First-principles data

gaseous SbCl2(OSiMe3), name: dichloro(trimethylsiloxo)antimony by binary-encounter-Bethe (BEB) theory on Hartree-Fock orbitals with an ωB97M-V threshold (remark: not checked against measurements) → electron-impact ionization rate coefficient (Maxwellian electrons, kT = 2 eV) 4.3e-16 m³/s, electron-impact ionization rate coefficient (Maxwellian electrons, kT = 3 eV) 3.9e-15 m³/s, electron-impact ionization rate coefficient (Maxwellian electrons, kT = 5 eV) 2.8e-14 m³/s, electron-impact ionization rate coefficient (Maxwellian electrons, kT = 10 eV) 1.6e-13 m³/s
gaseous Co(EtCp), name: (ethylcyclopentadienyl)cobalt by binary-encounter-Bethe (BEB) theory on Hartree-Fock orbitals with an ωB97M-V threshold (remark: not checked against measurements) → electron-impact ionization rate coefficient (Maxwellian electrons, kT = 2 eV) 1.3e-15 m³/s